Simulation summary

r2SCAN ΔSCF gives In_Ga-Mg_Ga in monoclinic Ga2O3 (charge -1, on the Ga site with 6 O at 1.94 to 2.07 Å, atom: In with 6 O at 2.09 to 2.21 Å, part of the defect) (remark: such values missed their lab check, which had only other elements) an In 3d core-level binding energy shift relative to substitutional In on the Ga site in charge state 0 of -0.44 eV, an initial-state In 3d binding-energy shift with respect to the In_Ga defect with charge 0 of -0.44 eV and a final-state relaxation contribution to the In 3d BE shift (reference: In on the Ga sublattice at charge 0) of 0.00 eV.